ZnThBr6 (C2/m) / HSE06+D3(BJ) / lowest optical phonon frequency at Γ (imaginary shown as negative) 44.07 1/cm
LiMgO3Tl (Imm2) / PBEsol / lowest optical phonon frequency at Γ (imaginary shown as negative) 120.2 1/cm / average high-frequency dielectric constant 5.374 / directionally averaged lattice thermal conductivity κL at 300 K 5.713 W m⁻¹ K⁻¹ / average lattice thermal conductivity of the isotopically pure crystal at 300 K 5.727 W m⁻¹ K⁻¹ / polarization-averaged long-wavelength refractive index 2.318